Within harmonic transition-state theory on optB88-vdW//rev-vdW-DF2, CH₃CH* dissociation to CH₃C* + H* at the (100) surface of rhodium (remark: the same calculation in rev-vdW-DF2 missed its lab check on barriers) is found to have a log10 of the forward rate constant in s⁻¹ at 200 °C of 12.7, a log10 of the forward rate constant in s⁻¹ at 300 °C of 12.7, a log10 of the forward rate constant in s⁻¹ at 400 °C of 12.8 and a log10 of the backward rate constant in site⁻¹ s⁻¹ at 300 °C and unit coverages of 4.8.
Within harmonic transition-state theory on RPBE//rev-vdW-DF2, the reaction Ir(Me-amd)(CO)2* + O* → Ir(Me-amd)(CO)* + CO2* on Ir(111) precovered with 7.4 O per nm² (1.61 nm² cell, Me-amd: N,N'-dimethylacetamidinate) (remark: the barrier may be too high, as the path starts above the reactants' lowest state; the barrier may be too low, as DFT didn't follow the whole path; DFT didn't follow the whole path; may be too fast, as any rise to the separated fragments isn't counted) is found to have a log₁₀(k_1/s⁻¹), forward step, per site with θ = 1 for each adsorbed reactant, T = 200 °C of -1.2, a log₁₀(k_1/s⁻¹), forward step, per site with θ = 1 for each adsorbed reactant, T = 300 °C of 1.6 and a log₁₀(k_1/s⁻¹), forward step, per site with θ = 1 for each adsorbed reactant, T = 400 °C of 3.5.